crystal & space group & system & theory & cell volume per atom [Å3/atom] \\
\hline
YRu3Si2 & #191 & - & MACE-MPA-0 (machine-learned potential) & 16.3 \\
Pb3CdTe4 & #74 & (100) in-plane biaxial strain of -1.6% & LDA & 29.8 \\